Compound; Space group; System; Functional; Calculated Eg [eV]
HgGeSb₂; R3m; +1.6% uniaxial strain along [0001]; PBEsol+D3(BJ); 0.00